Calculated properties

Q: What does r²SCAN+rVV10//rev-vdW-DF2 give for CH3CH2OH on MeCp-covered Rh(111) (MeCp coverage 1.9 nm⁻²) (A = 1.57 nm²) (remark: the same calculation in rev-vdW-DF2 missed its lab check on clean surfaces; the slab's lower magnetic state isn't used; the clean surface's cell may differ in width; it binds differently on the clean surface)?
A: The change in adsorption energy relative to the clean surface (positive = weaker binding) is 0.16 eV.

Task: estimate the r²SCAN+rVV10//rev-vdW-DF2 result for CH3O on Ru(0001) with 1.3 hfac nm⁻² preadsorbed (1.59 nm² cell, hfac: hexafluoroacetylacetonate) (remark: the same calculation in rev-vdW-DF2 missed its lab check on clean surfaces; the clean surface's cell may differ in width).
Answer: change in adsorption energy relative to the clean surface (positive = weaker binding) -0.15 eV

Q: What does RPBE//rev-vdW-DF2 give for the Mo–cyclo[CCHCHCHCHCH] fragment on the Mo(321) surface carrying 7.2 preadsorbed C atoms per nm² (A = 1.11 nm²) (remark: the same calculation in rev-vdW-DF2 missed its lab check on clean surfaces; the surface itself rearranges; the layer rearranges into a higher form than its reference, and a lower one may exist; an adsorbate's ring lies on the surface, and has nearly left its metal)?
A: The change in adsorption energy relative to the clean surface (positive = weaker binding) is -0.40 eV.